With hybrid DFT (HSE06), we obtain for a La(Hf)-Si(Hf) pair in hafnon (hafnium(IV) silicate) (most stable geometry for each charge state) (remark: the pair may not be bound; the supercell may bias an open shell's anisotropy; it may have changed its form; not checked against measurements) a Fermi level above EV at which the stable charge state changes between -2 and -3, with -2% biaxial strain in the (001) plane of 6.192 eV.
With hybrid DFT (HSE06), we obtain for a Ti(Si)-O(i) pair in 4H-carborundum (most stable geometry for each charge state) (remark: a charge isn't stable at this strain; not checked against measurements) a Fermi level above EV at which the stable charge state changes between +1 and 0, with -2% biaxial strain in the (001) plane of -0.527 eV.